DFT-PBEsol gives ordered LiBr0.5Cl0.5 (space group P4/mmm, #123) a Voigt–Reuss–Hill shear modulus of 21.07 GPa, an isotropic Young's modulus in the Voigt–Reuss–Hill (VRH) scheme of 51.78 GPa, a maximum zone-centre vibrational frequency of the computational cell of 282.5 cm^-1, a formation energy referenced to the Fm-3m phases of LiCl and LiBr of 15.36 meV/atom, a Hill-averaged Poisson ratio of 0.229 and a longitudinal sound speed in the polycrystalline material of 4.493 km/s.
PET-OMAD-S (machine-learned potential) gives ScTi3Ru4 (space group Im-3m) a Voigt–Reuss–Hill shear modulus of 90.14 GPa, an isotropic Young's modulus in the Voigt–Reuss–Hill (VRH) scheme of 233.5 GPa, a maximum zone-centre vibrational frequency of the computational cell of 310.1 cm^-1, a formation energy referenced to the Pm-3m phases of ScRu and TiRu of -12.91 meV/atom, a Hill-averaged Poisson ratio of 0.295 and a longitudinal sound speed in the polycrystalline material of 6.038 km/s.